Mn₂PdFe₉ (P4/mmm) by SevenNet-l3i5 (machine-learned potential) -> formation energy 0.0 eV per atom
ordered Ta₀.₅Nb₀.₅AsP (Pm) by PBEsol -> bulk elastic modulus 156 GPa
CsCl-type MnPd, +2.4% (001) biaxial strain, out-of-plane dimension fixed by PBEsol+DMFT (remark: not the ground state) -> highest long-lived on-site d-electron moment in the paramagnetic (PM) phase 3.987 μB, maximum short-time (τ = 0) d-shell moment 4.062 μB
Fe₁₃Co₂ (C2/m) by HSE06 -> average DOS within approximately ±0.4 eV of the Fermi level 0.435 states/eV per atom, spin polarization P close to the Fermi level -52.44 %, maximum site-projected spin moment 3.088 μB
K₅PtAuO₂ (P4/mmm) by GAM -> formation energy -0.7 eV per atom
SrVS₃ (Pm3̄m), keeping the SrSiS₃ lattice by PBEsol -> average DOS within approximately ±0.2 eV of the Fermi level 0.573 states/eV per atom, spin polarization P close to the Fermi level 7.15 %, G_VRH 28.09 GPa, VRH Young's modulus 76.19 GPa, c11 115.1 GPa, c12 74.81 GPa
Pt3Co2 (Cmmm) by PBEsol -> theoretical density 17.37 g cm⁻³, mean nearest-neighbour (NN) spacing 2.492 Å, lattice parameter a 3.988 Å, lattice parameter b 12.58 Å, length of lattice vector c 2.680 Å, mean first-shell distance at the Pt site 2.730 Å
C₁₀H₉ClN₂O (P1̄) by HSE06+D3 -> lattice parameter a 5.782 Å, lattice parameter b 7.550 Å, length of lattice vector c 11.31 Å, theoretical density 1.506 g cm⁻³, mean nearest-neighbour (NN) spacing 1.173 Å
GeSnS2Se2 (Cm) by rVV10 (remark: doubtful: the gap is so narrow that the bands may be inverted) -> effective mass of electrons 0.14 m₀
MoZrNbN₂ (R3m), keeping the HfZrNbN₂ lattice by r2SCAN -> mean nearest-neighbour (NN) spacing 2.221 Å, average Mo-site bond length (3 nearest neighbors) 2.161 Å
Pt2Ni3 (I4/mmm) by HSEsol -> computed electronic band gap 0.0 eV
aluminum tetraoxycarbide (Cmc2₁), +0.5% [001] uniaxial strain by r²SCAN+D4 -> effective mass of electrons 0.40 m₀
CoPd₂NiSi₄ (Pm) by r2SCAN -> lattice parameter a 7.984 Å, lattice parameter b 3.325 Å, length of lattice vector c 8.023 Å, theoretical density 6.936 g cm⁻³, mean nearest-neighbour (NN) spacing 2.322 Å, angle β between the conventional lattice vectors a and c 95.41 degrees
Mg₆SnO₈ (Fm3̄m), +1.5% (001) biaxial strain, out-of-plane dimension fixed by MS0 -> effective mass of electrons 0.35 m₀
Pt₃Ag₅ (Cmmm) by PBEsol -> bulk elastic modulus 170 GPa
WMnPd₄ (P4/mmm) by r2SCAN (remark: not the ground state) -> net magnetic moment μ 0.8 μ_B/atom